Computed values

We ran PBE on TaNbMo2P4 (Imm2) ((100)-plane biaxial strain: +0.8%) and found that its density of states within about 0.2 eV of the Fermi energy is 0.498 states/eV per atom, its E_strained − E_unstrained is 2.283 meV per atom and its average in-plane stress (σxx + σyy)/2 (tensile > 0) is 3.167 GPa. When Li3Pt (Fm-3m) is calculated with rSCAN, the density of states within about 0.2 eV of the Fermi energy is 0.292 states/eV per atom and the mean magnitude of the group velocity on the Fermi surface is 6.837 10⁵ m/s. When Pt3NiSi4 (Pm) ((001)-plane biaxial strain: -1.5%) is calculated with PBE, the density of states within about 0.2 eV of the Fermi energy is 0.310 states/eV per atom, the E_strained − E_unstrained is 5.620 meV per atom and the average in-plane stress (σxx + σyy)/2 (tensile > 0) is -4.060 GPa. We ran r2SCAN+rVV10 on Pt3PdGe2Si2 (Pm) and found that its density of states within about 0.2 eV of the Fermi energy is 0.231 states/eV per atom.